DFT results

Be1 S4 Zn3 (P3m1, no. 156) | PBE | hole effective mass (harmonic mean over directions): 0.496 mₑ | Voigt–Reuss–Hill shear modulus: 37.70 GPa | E_VRH: 97.89 GPa | elastic modulus C11: 130.6 GPa | elastic modulus C12: 58.31 GPa
calcium selenogallate (I-4, no. 82) | PBE (remark: without LO-TO splitting) | highest phonon wavenumber at q = 0 (without LO–TO splitting): 257 cm^-1
ordered Ca0.5Sr0.5O2 (I422, no. 97), uniaxial strain ∥ [001]: +3% | r2SCAN | cell volume per atom: 12.9 Å^3/atom
silver tetrafluoroborate (Cmcm, no. 63) | PBE | min. optical phonon freq. at Γ (imag. as negative): 22.64 cm^-1 | average ε∞: 2.096 | orientationally averaged refractive index in the long-wavelength limit: 1.448
Mo2 Re1 S8 Ta1 (Pmm2, no. 25), -1% equibiaxial strain in (010) | r²SCAN+D3(BJ) | electronic density of states near the Fermi level (within about 0.4 eV): 0.379 states/eV per atom | elastic strain energy: 3.236 meV atom⁻¹ | mean in-plane stress σ∥ (positive = tensile): -2.728 GPa
IrCo2 (I4/mcm) | PBE | electronic density of states near the Fermi level (within about 0.4 eV): 1.387 states/eV per atom | near-EF spin polarization: -36.85 % | max. atomic spin moment ms: 1.731 μ_B
PX-phase lead titanate, -1.5% equibiaxial strain in (110) | PBE (remark: doubtful) | hole effective mass (harmonic mean over directions): 1.259 mₑ
Al2 La1 O6 Sc1 (Imm2, no. 44) | WC | cell volume per atom: 10.3 Å^3/atom
As1 Ba2 Nb1 O6 (P4/mmm, no. 123) | MACE-MPA-0 (machine-learned potential) | elastic modulus C44: 59.22 GPa | Poisson's ratio (Hill): 0.269 | polycrystalline longitudinal sound velocity: 5.717 km s⁻¹ | speed of sound (shear waves, polycrystal): 3.212 km s⁻¹ | elastic Debye temperature θD: 434.5 K
ordered Ta0.25Nb0.75N (Pmmm, no. 47) | rSCAN | computed E_gap: 0.00 eV
Cd1 Mg1 S4 Zn2 (P3m1, no. 156), +2% equibiaxial strain in (0001) | PBEsol | elastic strain energy: 5.983 meV atom⁻¹ | mean in-plane stress σ∥ (positive = tensile): 2.198 GPa
Al1 As2 Ga2 Sb1 (P3m1, no. 156), +1.5% strain along the [11-20] axis, no transverse cell relaxation | PET-OMat-S (machine-learned potential) | elastic strain energy: 1.749 meV atom⁻¹ | axial stress under uniaxial loading (tensile positive): 1.474 GPa
SnHfO4 (I41/a) | PBEsol | mass density: 8.939 g/cm³ | average nearest-neighbor distance: 2.011 Å | cell length a: 5.059 Å
Al1 Ga1 In2 N4 (P3m1, no. 156), +0.5% equibiaxial strain in (0001) | MS2 | hole effective mass (harmonic mean over directions): 0.282 mₑ
Cd1 Te3 Zn2 (C2221, no. 20) | rev-vdW-DF2 (remark: doubtful: it includes the strain energy of another functional's geometry) | formation energy per atom: -0.43 eV/atom
Bi1 Ga1 Ni3 (P-6m2, no. 187) | PBE | formation energy per atom: 0.05 eV/atom